First-principles data

The complex formed by Hf-site Ti and a Li interstitial defect (Ti_Hf–Liᵢ) in m-HfO₂ (charge 0, spin 1/2, about C1 symmetry, nucleus: Li with 5 O at 1.86 to 2.10 Å, 1 Ti at 2.31 Å and 1 Hf at 2.66 Å, part of the defect, 2.31 Å from the atom with the most spin) was studied in PBEsol on HSE06 geometries, where its isotropic HFCC of ⁷Li equals 15.7 MHz, its anisotropic ⁷Li hyperfine constant b (A∥ = a + 2b) equals 3.58 MHz, its nuclear quadrupole coupling constant of lithium-7 equals -0.19 MHz and its Voronoi spin population of the atom equals 0.041 electrons.